Simulation summary

With DFT-r2SCAN, we obtain for BaY5Ag6 (Cmmm) a spectral reflectance R(λ) at 450 nm of 38 %, a spectral reflectance R(λ) at 550 nm of 37 %, a spectral reflectance R(λ) at 633 nm of 47 % and a spectral reflectance R(λ) at 650 nm of 49 %.

With r2SCAN+rVV10, we obtain for As2SeS2 (P21/c) a me* of 0.58 m_0.